{"compound": "CaZn2Ti2Ta2O12", "space_group": "P-1", "method": "DFT-HSE06", "ΔE_f [eV per atom]": -2.79}